Q: What does rev-vdW-DF2 give for SiH2Cl adsorbed on a MnP-type RhSi(011) slab (axes b < a < c), Si-terminated and precovered with 20.2 Rh per nm² (slab cell with a surface area of 1.58 nm²) (remark: a bond is so stretched that an adsorbate may be little more than its pieces; an adsorbed state may be short-lived)?
A: The shortest Si–Rh bond length between adsorbate and surface is 2.30 Å, the shortest H–Rh bond length between adsorbate and surface is 1.62 Å, the adsorbate Si–H bond length is 1.80 Å and the adsorbate Si–Cl bond length is 2.07 Å.

Q: What does rev-vdW-DF2 give for SiH3 adsorbed on Rh(211) precovered with hexafluoroacetylacetonate at 1.7 per nm² (1.78 nm² cell, hfac: hexafluoroacetylacetonate) (remark: an adsorbed state may be short-lived; the layer has a lower arrangement that the search missed; the search may have missed a lower arrangement of the layer)?
A: The shortest Si–Rh bond length between adsorbate and surface is 2.30 Å, the shortest H–Rh bond length between adsorbate and surface is 1.65 Å and the longest Si–H bond in the adsorbed species is 1.86 Å.